Computed values

| formula | symmetry | case | functional | remark | result |
|---|---|---|---|---|---|
| Cs2BaCd2Se4 | C2/m, No. 12 | in the Cs2BaCd2Te4 lattice | HSE06 | - | calculated bandgap 2.29 eV |
| NbPt3S3Se5 | P3m1, No. 156 | uniaxially strained by +1.5% along [0001] | rVV10 | - | atomic volume 21.6 Å3/atom |
| Ni5PdSi3 | Amm2, No. 38 | - | MACE-MPA-0 (machine-learned potential) | - | atomic volume 11.6 Å3/atom |
| cesium hexafluoroiodate(V) | R-3m, No. 166 | - | MS2 | doubtful | hole conductivity effective mass (directional harmonic mean) 5.250 m_e |